We ran DD-PBE0 on HSE06 geometries on Nb incorporated on the Sn sublattice paired with a Sn-site vacancy in rutile SnO₂ (charge -2, spin 1/2, about C1 symmetry, nucleus: Sn with 6 O at 1.93 to 2.12 Å, 2.1 Å from the atom with the most spin) (remark: the isotropic part lacks core polarization) and found that its isotropic ¹¹⁹Sn hyperfine coupling constant A_iso is 152 MHz and its anisotropic ¹¹⁹Sn hyperfine coupling constant b (A∥ = a + 2b) is 5.98 MHz.